- AsSeBr [No. 156]: DFT-LDA electron effective mass m* 0.38 mₑ